amorphous InGaZnO4 of low density (5.53 g/cm³), O atom (bonded to 2 In and 1 Ga; 3.62 Å from the defect) at interstitial H (charge +1; as a hydroxyl; nearest metals Zn at 2.4 Å, In at 2.6 Å, In at 2.7 Å, Ga at 2.9 Å and In at 3.4 Å); r2SCAN (remark: not checked against measurements; a learned potential made the glass; includes a lasting rearrangement of the glass; without the cell's charged background, about 0.2 eV higher per unit of positive charge; with the core hole its sign may differ); initial-state O 1s core-level binding energy shift relative to the O average in the defect-free film: 0.08 eV; change in the atom's initial-state O 1s binding energy on introducing the defect: -0.01 eV
amorphous Ga2O3, O atom (bonded to 3 Ga; 3.31 Å from the defect) (the lower in shift of 2 such) at an O vacancy holding one H (charge -1; as H on metal; the missing O was bonded to 3 Ga; nearest metals Ga at 1.7 Å, Ga at 1.9 Å, Ga at 2.3 Å, Ga at 3.4 Å and Ga at 3.6 Å); r2SCAN (remark: not checked against measurements; a learned potential made the glass; metals trap two of the electrons, and in HSE06 such forms are almost never as stable as charge +1; without the cell's charged background, about 0.2 eV higher per unit of positive charge; with the core hole its sign may differ); initial-state O 1s core-level binding energy shift relative to the O average in the defect-free film: -0.24 eV; change in the atom's initial-state O 1s binding energy on introducing the defect: -0.53 eV